Task: estimate the a mean-field microkinetic model on optB88-vdW//rev-vdW-DF2 (worse than guessing on published processes) result for thermal ALD of TaSi2 on Si-terminated TaSi2(10-12) from Ta(CH3O)5, then SiH3N(CH3)2 (doses: 10 Pa for 2 s then 100 Pa for 10 s, with 5 s purges) (remark: this model missed its lab check; growth from the precursor alone may be false; the model has no sink for the precursor's carbon, so any that stays limits growth; saturation is unsure, as dense layers rebuild the surface; no growth of TaSi2, with solid C favoured; that may be false, as this functional puts deposition too far uphill; not yet steady).
Answer: net Si growth per cycle at 300 °C 0.0083 atoms/nm², net Ta growth per cycle at 300 °C 0.00 atoms/nm², net Si growth per cycle at 400 °C 0.050 atoms/nm² and net Ta growth per cycle at 400 °C 0.025 atoms/nm²

Task: estimate the a mean-field microkinetic model on r2SCAN+rVV10//rev-vdW-DF2 (worse than guessing on published processes) result for thermal atomic layer deposition of TiSi2 on the Si-terminated (111) surface of C54-TiSi2 by sequential exposure to TiBr4, SiHCl3 and H2 (doses: 10 Pa for 2 s then 100 Pa for 10 s then 100 Pa for 10 s, with 5 s purges) (remark: this model missed its lab check; saturation is unsure, as dense layers rebuild the surface; etching; that may be false, as this functional puts deposition too far uphill).
Answer: net Si growth per cycle at 300 °C -1.1 atoms/nm² and net Ti growth per cycle at 300 °C -0.54 atoms/nm²

Q: What does a mean-field microkinetic model on optB88-vdW//rev-vdW-DF2 (worse than guessing on published processes) give for thermally activated (plasma-free) ALD of WSi2 on tetragonal WSi2(112) with Si termination, half-cycles in the order WOF4, SiH3Cl (doses: 10 Pa for 2 s then 100 Pa for 10 s, with 5 s purges) (remark: this model missed its lab check; some by-products' volatility is assumed; saturation is unsure, as dense layers rebuild the surface; no growth of WSi2, with solid SiO2 favoured; that may be false, as this functional puts deposition too far uphill; not yet steady)?
A: The net Si growth per cycle at 200 °C is 0.026 atoms/nm² and the net W growth per cycle at 200 °C is 0.00 atoms/nm².